When Na2O(110) surface (space group No. 225) is calculated with r2SCAN meta-GGA, the specific surface energy is 0.60 J/m².
When PdHf5Ge2 (space group No. 63) is calculated with r2SCAN meta-GGA, the shear modulus μ is 64 GPa and the modulus of elasticity in tension is 166 GPa.
We ran r2SCAN+rVV10 on Sn2AlTi9CsSb4 (space group No. 187) and found that its atomic volume is 23.3 Å³ per atom.
When GaTi2Nb3O13 (space group P2/m) is calculated with r2SCAN meta-GGA, the magnetic moment is 0.00 μ_B/atom.
When TaTi2CsS6 (space group No. 188) is calculated with r2SCAN meta-GGA, the density is 3.75 g/cm^3, the decomposition energy (negative if stable) is 24 meV/atom, the cohesive energy is 5.11 eV atom⁻¹ and the DOS(EF) is 0.45 per eV per atom.
We ran r2SCAN+rVV10 on ScTe2(110) surface (space group No. 205) (remark: perhaps lowered by a distortion) and found that its specific surface energy is 0.29 J/m².
When anti-Ruddlesden-Popper Sr4Sb2O (space group I4/mmm) is calculated with r2SCAN meta-GGA, the magnetic moment is 0.00 μ_B/atom.
We ran r2SCAN meta-GGA on the (101) surface of ZrCuH (space group P4/nmm) and found that its specific surface energy is 1.87 J/m².
We ran r2SCAN meta-GGA on a neutral N vacancy in CrZr30TiO15N33 (space group P1) (N-rich) and found that its ΔEf is 0.36 eV.
We ran r2SCAN+rVV10 on Nb7S12F (space group No. 8) and found that its enthalpy of formation is -1.40 eV atom⁻¹.
When beta-WB (space group No. 63) is calculated with DFT (PBEsol), the magnetic moment is 0.00 μ_B/atom.
When ZnSr2TeO6 (space group No. 14) is calculated with r2SCAN meta-GGA, the density is 6.13 g/cm^3, the decomposition energy (negative if stable) is 6 meV/atom and the cohesive energy is 4.67 eV atom⁻¹.
We ran r2SCAN meta-GGA on Bi6Au11ReSb12Te6 (space group No. 147) and found that its enthalpy of formation is -0.03 eV atom⁻¹.
We ran r2SCAN, against HSE06's band edges on Ni on Cu's site in Cu2CdSnSe2S2 (space group C2) and found that its depth of the donor charge transition level from the CBM is 0.22 eV, its distance of the deepest charge transition level from the closer band edge is 0.22 eV, its classical capture barrier height in the configuration coordinate diagram is 0.64 eV and its photon energy at the acceptor emission maximum is 0.53 eV.
We ran HSE06 hybrid DFT on AlInF4 (space group No. 140) and found that its theoretical VBM–CBM gap is 3.73 eV.
When SrCaW2O8 (space group I-4) is calculated with r2SCAN meta-GGA, the magnetic moment is 0.00 μ_B/atom.